{"formula": "TaMo2CrN4", "sg": "P-6m2, no. 187", "xc": "PBEsol", "lattice constant a [Å]": 2.821, "c-axis length [Å]": 11.10, "crystallographic density D_x [g/cm^3]": 10.44, "average nearest-neighbor distance ⟨d_NN⟩ [Å]": 2.122}
{"formula": "YSc2GaN4", "sg": "Cm, no. 8", "case": "at 4 GPa", "xc": "PBEsol", "lattice constant a [Å]": 10.41, "b-axis lattice constant [Å]": 3.163, "c-axis length [Å]": 5.621, "crystallographic density D_x [g/cm^3]": 5.524, "average nearest-neighbor distance ⟨d_NN⟩ [Å]": 2.154, "minimum first-shell distance around Sc [Å]": 2.125}
{"formula": "Sc2InN3", "sg": "I4/mmm", "case": "-0.75% uniaxial strain along [110]", "xc": "r²SCAN", "lattice constant a [Å]": 3.214, "c-axis length [Å]": 13.78, "crystallographic density D_x [g/cm^3]": 5.758, "average nearest-neighbor distance ⟨d_NN⟩ [Å]": 2.233, "minimum first-shell distance around Sc [Å]": 2.219, "first-shell Sc bond distance (max.) [Å]": 2.314}
{"formula": "Pb4SnSe5", "sg": "I4/mmm, no. 139", "case": "biaxial ε_∥ = -1%, (001) plane", "xc": "PBE", "lattice constant a [Å]": 4.333, "c-axis length [Å]": 31.01, "crystallographic density D_x [g/cm^3]": 7.659, "average nearest-neighbor distance ⟨d_NN⟩ [Å]": 3.057, "minimum first-shell distance around Pb [Å]": 3.064, "first-shell Pb bond distance (max.) [Å]": 3.150}
{"formula": "BaTaO3", "sg": "Pm-3m, no. 221", "xc": "PBEsol", "lattice constant a [Å]": 4.083, "crystallographic density D_x [g/cm^3]": 8.937, "average nearest-neighbor distance ⟨d_NN⟩ [Å]": 2.211, "minimum first-shell distance around Ta [Å]": 2.041, "first-shell Ta bond distance (max.) [Å]": 2.041}
{"formula": "CsCdI2Br", "sg": "Pmmm", "xc": "PBEsol", "lattice constant a [Å]": 4.333, "b-axis lattice constant [Å]": 5.453, "c-axis length [Å]": 7.952, "crystallographic density D_x [g/cm^3]": 5.117, "average nearest-neighbor distance ⟨d_NN⟩ [Å]": 3.080}
{"formula": "Ru2NiGe2Si", "sg": "P3m1, no. 156", "case": "at 9 GPa", "xc": "PBEsol", "lattice constant a [Å]": 4.118, "c-axis length [Å]": 5.091, "crystallographic density D_x [g/cm^3]": 9.642, "average nearest-neighbor distance ⟨d_NN⟩ [Å]": 2.475, "minimum first-shell distance around Ge [Å]": 2.456, "first-shell Ge bond distance (max.) [Å]": 2.969}
{"formula": "LiBiSn2O6", "sg": "R3, no. 146", "xc": "PBEsol", "lattice constant a [Å]": 5.576, "c-axis length [Å]": 14.03, "crystallographic density D_x [g/cm^3]": 7.244, "average nearest-neighbor distance ⟨d_NN⟩ [Å]": 2.095, "minimum first-shell distance around O [Å]": 2.036, "first-shell O bond distance (max.) [Å]": 2.383}